Calculated properties

- Zr solute at the CSL-matched Cu(111)‖Ru(0001) interface, areal solute density 1/0.72 nm⁻², commensurate 13:12 surface cells, θ = 16.1°, ε(Ru) = -2.7%, -2.7%: r²SCAN (remark: not checked against measurements; an idealized interface, with no sites tried inside the Ru; the conductor would break within itself first) E(solute on Ru fracture surface) − E(substitutional solute in bulk Cu) -1.27 eV
- Re-doped Σ3 (111)[1-10] symmetric tilt grain boundary of fcc Cu, 1 solute atom per 0.66 nm²: r²SCAN (remark: not checked against measurements) surface segregation energy from a substitutional site in bulk Cu, solute at its most stable site on either fracture surface (negative if bound) 0.09 eV